DFT results

substitutional C on the Ga site near the interface of Al2O3 on GaN(0001), 3.3 Å into the GaN from interface 1, the Ga face, (0001), of GaN against Al2O3 by hybrid DFT (HSE06) (remark: one site in one model; one charge is only metastable; includes a wider rearrangement of the stack; involves a charge at which the stack's own anions bond to each other; an unsure charge correction; this method missed its lab check) => Et − Ev (+5/+4), GaN -0.22 eV
a-Si3N4 whose surface holds 4.3 F and 4.3 NH per nm², Ga atom (bonded to 3 C, and to N of the surface) of intact adsorbed GaMe3, coverage 0.86 per nm² by HSE06 ΔSCF on r2SCAN+rVV10 geometries (remark: its lab check passed, but had no case like this; one small patch, and a learned potential made the glass; the surface is metastable, as it has a lower form; its calibration, in a metal, may not carry over) => EB(Ga 2p3/2) (adsorbate-free surface E_vac = 0, calibrated to one experimental line) 1120.95 eV
reaction Si3H8* → SiH3SiH2* + SiH3* on Co/Si-terminated CoSi(100) precovered with 1.9 (EtCp) per nm², 1.56 nm² cell by harmonic transition-state theory on optB88-vdW//rev-vdW-DF2 (remark: the same calculation in rev-vdW-DF2 missed its lab check on clean surfaces' barriers) => log10 of the reverse rate constant in s⁻¹ at 300 °C, per site at unit coverages 1.3, common logarithm of the reaction probability per surface collision from the gas phase at 300 °C, layer blocking not included 0.0
reaction Ti(CH3)2Cp2(g) + 16 SiH2I2(g) → TiSi2(s) + 2 SiI4(g) + 12 SiI2(g) + 12 CH4(g) by r2SCAN+rVV10//rev-vdW-DF2 (remark: this method missed its lab check, putting depositions too far uphill) => reaction energy (electronic) 4.38 eV, ΔrG at 200 °C, pi = 1 bar for every gas -0.30 eV, ΔrG at 300 °C, pi = 1 bar for every gas -1.57 eV, ΔrG at 400 °C, pi = 1 bar for every gas -2.81 eV